| crystal | symmetry | theory | ΔE_mix vs. F-43m ZrRhSb and F-43m ZrRhBi [meV per atom] |
|---|---|---|---|
| BiRh2Zr2Sb | P-4m2 | PET-OMat-S (machine-learned potential) | 2.648 |